Computed values

r2SCAN predicts that Hg2SSe (P3m1) (-1% uniaxial strain along [0001]) (remark: without LO-TO splitting) has a highest optical phonon frequency at Γ of 241 cm-1.
MACE-MPA-0 (machine-learned potential) gives Sn3CdO4 (P4mm) (remark: doubtful: it includes the strain energy of another functional's geometry) a formation energy from the elements of -1.26 eV/atom.
PBEsol predicts that ZrNbC2 (P4/mmm) has a Debye temperature from elastic constants of 757.3 K.
AM05 gives C15 NaPt2 (Fd-3m) a polycrystalline shear modulus in the Voigt-Reuss-Hill approximation of 77.93 GPa, a Hill Young's modulus EH of 197.2 GPa, an elastic stiffness c11 of 219.2 GPa, an elastic stiffness c12 of 100.6 GPa, an elastic stiffness c44 of 93.57 GPa and a ν (Hill average) of 0.266.